Calculations on the In$_{\mathrm{Hf}}$–Nb$_{\mathrm{Hf}}$ pair in m-hafnium dioxide (lowest-energy configuration for each charge state) with DFT-HSE06 (remark: not checked against measurements) yield a relaxation volume at charge -1, Fermi level at the top of the valence band of 2.1 Å3 and a relaxation volume at charge -1, Fermi level at the bottom of the conduction band of 2.1 Å3.
Calculations on an isolated slab with 2 metal-atom layers built from bulk non-polar Pbcn Hf$_{0.5}$Zr$_{0.5}$O$_{2}$ in the (111) orientation (pristine surface, alternating planes of hafnium and zirconium, indexed using lattice parameters 4.9, 5.7 and 5.2 Å) with HSE06 on r2SCAN+rVV10 geometries (remark: this method missed its lab check; it may have no barrier to the lower form; only metastable; the k-mesh can miss a band edge) yield an ionization energy (IE) from the bulk VBM to the higher of the two faces' vacuum levels of 8.32 eV and an ionisation energy from the bulk band edge (face with the lower vacuum level) of 8.09 eV.
Calculations on B on C's site next to interstitial H in 3C-SiC in F-43m (3C polytype, charge +1, spin 1/2, about C2v symmetry, nucleus: B with 1 H at 1.18 Å and 4 Si at 2.01 to 2.03 Å, part of the defect and with the most spin) with DFT-HSE06 (remark: probably depends on the cell's size; in a test radical the isotropic part was over 25% off the all-electron value) yield an a$_{iso}$(¹¹B) of 5.78 MHz and an A$_{dip}$(¹¹B) (A∥ = A$_{iso}$ + 2A_dip) of 18.9 MHz.
With r2SCAN+rVV10, we obtain for a loss peak (mostly the antisymmetric Si-O stretch of O bonded to two Si) in the infrared difference spectrum (after less before, reacting groups only, field normal to the surface, 20 cm-1 line width) of the step O-SiMe3* + AlMe3 → O-AlMe2* + SiMe4 (earlier: SiMe3(NMe2) binds at O-H and loses NMe2 as HNMe2) on hydroxylated α-cristobalite SiO$_{2}$(101) (single silanols, 4.9 OH/nm²) (1.6 nm² supercell) (remark: not checked against measurements; the product may have lower forms) an infrared (IR) absorption intensity lost per simulation cell, as for one line of the same height of 200 km/mol.